Simulation summary

PbZrO2Br2 (P4mm); LDA (remark: doubtful); orientationally averaged effective hole mass (harmonic average) 0.793 mₑ